Calculated properties

Q: What does DFT (r2SCAN) give for cubic AsBr₃Ca₃ in Pm3̄m?
A: The shear modulus (VRH average) is 25.50 GPa, the VRH Young's modulus is 62.54 GPa, the C11 is 89.75 GPa, the C12 is 12.25 GPa, the C44 is 19.15 GPa and the ν (Hill average) is 0.226.

Q: What does PET-MAD-S 1.6 (machine-learned potential) give for tetragonal BaS₆Sc₂Sr₂ in I4mm?
A: The shear modulus (VRH average) is 23.06 GPa, the VRH Young's modulus is 60.42 GPa and the highest phonon frequency at q = 0 for the cell used in the calculation is 427.9 cm-1.

Q: What does SevenNet-l3i5 (machine-learned potential) give for monoclinic ordered Hf₀.₅Ti₀.₅NbC₂ in C2/m?
A: The shear modulus (VRH average) is 168.1 GPa, the VRH Young's modulus is 413.3 GPa, the ν (Hill average) is 0.229, the longitudinal sound speed in the polycrystalline material is 7.565 km/s, the aggregate shear-wave velocity V_S is 4.484 km/s and the elastic Debye temperature θ_D is 656.5 K.

Q: What does MACE-MPA-0 (machine-learned potential) give for monoclinic ordered Cd₀.₅Zn₀.₅Se₀.₃₇₅Te₀.₆₂₅ in Pm?
A: The shear modulus (VRH average) is 16.82 GPa, the VRH Young's modulus is 44.57 GPa and the ν (Hill average) is 0.325.

Q: What does PET-MAD-S 1.6 (machine-learned potential) give for rhombohedral ordered SnSe₁.₇₅S₀.₂₅ in R3m?
A: The shear modulus (VRH average) is 23.01 GPa, the VRH Young's modulus is 57.87 GPa, the highest phonon frequency at q = 0 for the cell used in the calculation is 284.5 cm-1, the E_mix (ref. SnS₂ and SnSe₂, both Fd3̄m) is 2.807 meV atom⁻¹, the ν (Hill average) is 0.257 and the longitudinal sound speed in the polycrystalline material is 3.573 km/s.

Task: estimate the PET-OMAD-S (machine-learned potential) result for trigonal CN₂Ti₃ in P3̄m1.
Answer: shear modulus (VRH average) 175.6 GPa, VRH Young's modulus 431.1 GPa, C11 489.7 GPa, C12 140.3 GPa, C13 164.6 GPa and C33 457.2 GPa

Q: What does PET-OMat-S (machine-learned potential) give for rhombohedral AgLi in R3̄m?
A: The shear modulus (VRH average) is 11.90 GPa, the VRH Young's modulus is 32.43 GPa, the C11 is 43.28 GPa, the C12 is 37.59 GPa, the C44 is 27.51 GPa and the ν (Hill average) is 0.363.

Q: What does PET-OMat-S (machine-learned potential) give for rhombohedral Be₃S₂Se₂Zn in R3m?
A: The shear modulus (VRH average) is 48.63 GPa, the VRH Young's modulus is 119.8 GPa, the C11 is 138.9 GPa, the C12 is 41.30 GPa, the C13 is 34.48 GPa and the C33 is 172.6 GPa.

Q: What does SevenNet-0 (machine-learned potential) give for orthorhombic AsO₈PV₂ in Amm2?
A: The shear modulus (VRH average) is 41.05 GPa, the VRH Young's modulus is 106.2 GPa, the highest phonon frequency at q = 0 for the cell used in the calculation is 965.4 cm-1 and the E_mix (ref. PVO₄ and AsVO₄, both Cmcm) is 7.166 meV atom⁻¹.

Task: estimate the SevenNet-l3i5 (machine-learned potential) result for triclinic ordered Na₀.₇₅Li₀.₂₅BO₂ in P1.
Answer: shear modulus (VRH average) 19.38 GPa, VRH Young's modulus 50.37 GPa, highest phonon frequency at q = 0 for the cell used in the calculation 1423 cm-1, ν (Hill average) 0.300, longitudinal sound speed in the polycrystalline material 5.790 km/s and aggregate shear-wave velocity V_S 3.097 km/s

Q: What does MEAM (force field) give for monoclinic Co₂Fe₂Mn in C2/m?
A: The shear modulus (VRH average) is 49.76 GPa and the VRH Young's modulus is 137.3 GPa.

Task: estimate the MACE-MPA-0 (machine-learned potential) result for rock-salt BaO in Fm3̄m.
Answer: shear modulus (VRH average) 34.24 GPa, VRH Young's modulus 87.15 GPa, C11 113.8 GPa, C12 38.85 GPa, C44 32.24 GPa and ν (Hill average) 0.273
Experiment gives it a shear modulus of 36.7 GPa, a C11 of 126 GPa, a C12 of 48.1 GPa (single crystal, 293 K, ultrasonic), a C44 of 35.5 GPa (single crystal, 293 K, ultrasonic) and a Poisson's ratio of 0.282 (rock salt, 280 K, adiabatic, Hill average of single-crystal constants, ultrasonic pulse).

Q: What does PET-OMat-S (machine-learned potential) give for La2Zn6SnGe2 in Amm2?
A: The shear modulus (VRH average) is 35.38 GPa, the VRH Young's modulus is 90.03 GPa, the highest phonon frequency at q = 0 for the cell used in the calculation is 226.8 cm-1, the E_mix (ref. La₂Zn₆Ge₃ and La₂Zn₆Sn₃, both P6̄2m) is 8.458 meV atom⁻¹, the ν (Hill average) is 0.272 and the longitudinal sound speed in the polycrystalline material is 4.067 km/s.

Task: estimate the GFN1-xTB (tight binding) result for monoclinic ordered Hf₀.₅Ti₀.₅Si₄C₅ in Cm.
Answer: shear modulus (VRH average) 91.22 GPa, VRH Young's modulus 234.2 GPa, highest phonon frequency at q = 0 for the cell used in the calculation 791.4 cm-1 and E_mix (ref. TiSi₄C₅ and HfSi₄C₅, both Imm2) -24.13 meV atom⁻¹

Task: estimate the MACE-MPA-0+D3(BJ) (machine-learned potential) result for monoclinic ordered Sn₀.₂₅Ge₀.₂₅Si₀.₅O₂ in Pm.
Answer: shear modulus (VRH average) 144.8 GPa, VRH Young's modulus 361.7 GPa, highest phonon frequency at q = 0 for the cell used in the calculation 877.3 cm-1 and E_mix (ref. SnSiO₄ and GeSiO₄, both Pmn21) 15.48 meV atom⁻¹

Task: estimate the MACE-MPA-0 (machine-learned potential) result for tetragonal Al₄CuRu in P4/mmm.
Answer: shear modulus (VRH average) 64.08 GPa, VRH Young's modulus 162.7 GPa, C11 227.1 GPa, C12 44.15 GPa, C13 59.43 GPa and C33 290.5 GPa